First-principles data

Crystal, Symmetry, Theory, Mean electron mass [m_e]
Li9NO3, Pm-3m, WC, 0.45
epsilon-Bi2O3, Pccn, PBEsol, 0.54